First-principles data

Zr2RhHg (P4/mmm)
functional: LDA
ΔEf: -0.58 eV atom⁻¹

Rb4HCl2Br (P2/m), -1% uniaxial strain along [100]
functional: vdW-DF3-opt1
theoretical band gap: 3.51 eV

LiGaSSe (I2_12_12_1)
functional: PET-OMAD-S+D3(BJ) (machine-learned potential)
bulk modulus B0: 46 GPa

Mo2O2Br7Cl (P1)
functional: r2SCAN+D3(BJ)
remark: doubtful
harmonic average of the effective mass of holes over crystal directions: 2.614 mₑ

La2TiInO6 (R-3)
functional: HSE06
average volume per atom: 13.2 A^3/atom

Mg2TiGeO6 (C2/m)
functional: r2SCAN
remark: without LO-TO splitting
highest Γ-point phonon frequency: 730 cm-1

InGa2P2Sb (Cm)
functional: PET-OMAD-S (machine-learned potential)
lowest zone-center optical phonon frequency (negative if imaginary): 58.50 cm-1
isotropic average of the lattice thermal conductivity tensor at room temperature: 18.68 W/mK
direction-averaged lattice contribution to the thermal conductivity at room temperature with every element isotopically pure: 19.02 W/mK

double perovskite Ba2MgWO6
functional: PBEsol
ΔEf: -2.88 eV atom⁻¹

MgLaCuGa (F-43m)
functional: r2SCAN
ρ(300 K): 29.9 uOhm cm

VGaF6 (R-3)
functional: PBEsol+SOC
maximum atom-resolved spin moment: 1.852 μ_B
largest magnitude of the atomic orbital moment μL: 0.072 μ_B

PbSnSSe (R3m), at 1 GPa
functional: PET-OMAD-S (machine-learned potential)
remark: without LO-TO splitting
highest Γ-point phonon frequency: 218 cm-1

SrPdZn2In (Imm2)
functional: r2SCAN+SOC
average volume per atom: 21.8 A^3/atom